clean amorphous InGaZnO4 surface, surface O atom (bonded to Ga, Zn and In, and to Ti of the adsorbate; 1.7 Å below the adsorbate-free surface's top heavy atom) beside intact adsorbed TiCl4, adsorbate coverage of 0.86 per nm² / r2SCAN on r2SCAN+rVV10 geometries (remark: one small patch, and a learned potential made the glass) / Bader charge of O (ground state) -1.29 e / Bader charge of O (with the core hole, counting its charge) -0.82 e
quartz (silicon(IV) oxide) (P3221, no. 154), complex formed by a B substitutional on Si and a Zr substitutional on Si, charge -1, atom: O with 1 B at 1.46 Å and 1 Zr at 1.89 Å, 1.5 Å from the defect / r²SCAN / Bader charge of O (ground state) -1.38 e / change in the Bader charge of O (from the perfect crystal) 0.24 e
disilicon dinitride oxide (Si2N2O) (Cmc21, no. 36), P substitutional on Si, in the q = +1 charge state / r²SCAN / Bader charge of O (one atom 3.3 Å from the defect's centre) -1.64 e / Bader charge of N (one atom 3.4 Å from the defect's centre) -2.31 e
Al1 Mo3 (Pm-3n, no. 223), O at an interstitial site, O at its preferred site, with 1 Al and 3 Mo in its coordination shell / r²SCAN / Bader charge of O -1.38 e / Bader volume of O 8.6 Å³
bixbyite diindium trioxide, O interstitial, in the q = 0 charge state / r²SCAN / Bader charge of O (one atom 4.1 Å from the defect's centre) -1.28 e / Bader charge of O (one atom 5.3 Å from the defect's centre) -1.28 e
beta-gallium sesquioxide (C2/m, no. 12), complex formed by a S substitutional on O and H at an interstitial site, +1 charge state, on the oxygen site with 3 gallium neighbors between 1.84 and 1.94 Å / r²SCAN / Bader charge of O (one atom 3.8 Å from the defect's centre) -1.30 e
α-aluminum(III) oxide, Ni at an interstitial site, in the q = 0 charge state / r²SCAN / Bader charge of O (mean over 2 atoms 2.7 Å from the defect's centre) -1.69 e / Bader charge of O (one atom 2.8 Å from the defect's centre) -1.69 e / Bader charge of Al (one atom 3.1 Å from the defect's centre) 2.52 e / Bader charge of Al (one atom 3.2 Å from the defect's centre) 2.52 e / Bader charge of O (one atom 3.4 Å from the defect's centre) -1.69 e / Bader charge of O (one atom 3.8 Å from the defect's centre) -1.68 e
tetragonal strontium titanium trioxide, Zn substitutional on Ti, charge -2, atom: O with 1 Ti at 1.83 Å, 1 Zn at 2.05 Å and 4 Sr at 2.59 to 2.88 Å, 2.0 Å from the defect / r²SCAN / Bader charge of O (ground state) -1.29 e / change in the Bader charge of O (from the perfect crystal) 0.02 e
monoclinic zirconium(IV) oxide, Sn substitutional on Zr, in the q = -2 charge state / r²SCAN / Bader charge of O (one atom 2.1 Å from the defect's centre) -1.30 e / Bader charge of O (one atom 2.2 Å from the defect's centre) -1.29 e / Bader charge of O (one atom 2.3 Å from the defect's centre) -1.30 e / Bader charge of O (mean over 3 atoms 2.5 Å from the defect's centre) -1.33 e / Bader charge of O (one atom 2.6 Å from the defect's centre) -1.34 e / Bader charge of Zr (one atom 3.3 Å from the defect's centre) 2.63 e
hafnium zirconate (HfZrO4) (Pc, no. 7), complex formed by an Al substitutional on Hf and a missing O atom, polar orthorhombic phase, Hf and Zr in alternate (001) planes, charge +1, on the O site with 2 Hf at 2.04 to 2.13 Å and 1 Zr at 2.17 Å, atom: O with 1 Al at 1.90 Å, 1 Hf at 2.10 Å and 1 Zr at 2.23 Å, 1.9 Å from the defect / r²SCAN / Bader charge of O (ground state) -1.45 e / change in the Bader charge of O (from the perfect crystal) -0.13 e
amorphous HfO2 with 6.7 OH groups/nm², surface O atom (bonded to 2 Hf, and to O of the adsorbate; 2.2 Å below the adsorbate-free surface's top heavy atom) beside adsorbed atomic O, adsorbate coverage of 0.84 per nm² / r2SCAN on r2SCAN+rVV10 geometries (remark: one small patch, and a learned potential made the glass; a bond of the surface opens; less sure, as electrons probably drifted into a level that the hole pulls down) / Bader charge of O (with the core hole, counting its charge) -0.40 e
H/Si(100)-(2×1) (1 ML, one H per dimer atom), O atom (in CO2; bonded to C, and to Si of the surface) of reacted CO2 (inserted into a surface Si-Si bond), adsorbate coverage of 0.85 per nm² / r2SCAN on r2SCAN+rVV10 geometries (remark: other products may be lower) / Bader charge of O (ground state) -1.40 e / Bader charge of O (with the core hole, counting its charge) -0.82 e / adsorbate's gain of Bader electrons with the core hole (which overstates the charge transfer) 0.36
TiN(001)/a-Al2O3/TiN(001) stack with 5.2 extra O atoms per nm², O atom (bonded to 5 Ti at 2.06 to 2.27 Å; 0.1 Å from the defect's centre; in the electrode's outer plane) at an N vacancy (in the electrode's outer plane) in a stack / r²SCAN (remark: one small model of the interface; the stack has a lower, rebuilt form; includes a wider rearrangement of the stack; atoms move off their sites) / Bader charge of O (ground state) -1.38 e
4H-carborundum, complex formed by O at an interstitial site and O at an interstitial site, 4H polytype, charge -2, atom: O with 4 Si at 1.77 to 1.88 Å and 1 O at 2.30 Å, part of the defect / r²SCAN / Bader charge of O (ground state) -1.71 e
half-monolayer (2×1) phase of O in triply coordinated sites on Mo(110), surface O atom (bonded to 3 Mo, and to Si of the adsorbate; 0.3 Å above the adsorbate-free surface's top heavy atom) beside reacted SiH2Cl2 (split into ClH2Si (on O) and Cl (on Mo)), adsorbate coverage of 0.89 per nm² / r2SCAN on r2SCAN+rVV10 geometries (remark: other products may be lower) / Bader charge of O (ground state) -1.45 e / Bader charge of O (with the core hole, counting its charge) -0.92 e
Ru(0001), with a full layer of H in fcc hollows, O atom (in C9H24NO3Si, which has no bond to the surface; bonded to C and Si; one of 3 alike) of reacted (3-aminopropyl)triethoxysilane (turned into C9H24NO3Si (with H from the slab, with no bond to the surface)), coverage 0.63 per nm² / r2SCAN on r2SCAN+rVV10 geometries (remark: other products may be lower; the hole is probably overscreened in this small cell) / Bader charge of O (with the core hole, counting its charge) -0.81 e / adsorbate's gain of Bader electrons with the core hole (which overstates the charge transfer) 0.37
bare MgO(100), O atom (bonded to Mo, and to Mg of the surface; O-Mo 1.71 Å, O-surface Mg 2.18 Å) of intact adsorbed MoO2Cl2, coverage 0.71 per nm² / r2SCAN on r2SCAN+rVV10 geometries (remark: a bond of the surface opens) / Bader charge of O (ground state) -0.89 e
clean (100) surface of TiN, O atom (bonded to C; 6.2 Å above the adsorbate-free surface's top heavy atom) of intact adsorbed Mo(CO)6, adsorbate coverage of 0.86 per nm² / r2SCAN on r2SCAN+rVV10 geometries (remark: a charge-transfer final state, so the main line may lie higher) / Bader charge of O (with the core hole, counting its charge) -0.74 e / adsorbate's gain of Bader electrons with the core hole (which overstates the charge transfer) 0.95
Si-terminated bare CoSi2(111) surface (outermost trilayer Si-Co-Si), O atom (bonded to H and C) of intact adsorbed acetic acid, adsorbate coverage of 0.91 per nm² / r2SCAN on r2SCAN+rVV10 geometries (remark: at best metastable, as a reacted form is lower) / Bader charge of O (ground state) -1.23 e / Bader charge of O (with the core hole, counting its charge) -0.78 e / adsorbate's gain of Bader electrons with the core hole (which overstates the charge transfer) 0.78